Simulation summary

1. TlPtIO6 (P312): r²SCAN calculated minimum direct energy gap 2.36 eV, calculated SOC-corrected band gap 1.91 eV